DFT results

Formula; Space group; Case; Functional; Remark; Result
Ti2CoP; Amm2; -; r2SCAN meta-GGA; -; "density of states within about 0.2 eV of the Fermi energy 1.086 states/eV per atom; ⟨vF⟩ 2.060 10⁵ m/s; isotropically averaged Drude plasma energy 3.342 eV; ρ × λ (directional average) 10.37 10⁻¹⁶ Ω m²"
Cu₃S₂; R32; at the lattice parameters of Pd₃S₂; HSE03; doubtful: the average over energy may be far from the value at the Fermi level itself, and can even change the other way; density of states within about 0.2 eV of the Fermi energy 0.875 states/eV per atom
ZrCuSn; P6̄m2; -; GGA-PBEsol; doubtful; intrinsic resistivity at 300 K 105 uOhm cm
BaPb₂V₆O₁₈; C2; -; vdW-DF2; doubtful: it includes the strain energy of another functional's geometry; E_form -2.6 eV/atom